First-principles data

F2 adsorption on Si0.5Ge0.5(100), each dimer OH-terminated at Si and H-terminated at Ge, in an alternating (zigzag) arrangement along the row, coverage 0.82 per nm², reacted: split into 2 × F (on Si), 1 F-F bond opened
functional: r²SCAN+rVV10
remark: one random arrangement of the alloy
E_vac(after adsorption) − E_vac(before adsorption): 0.43 eV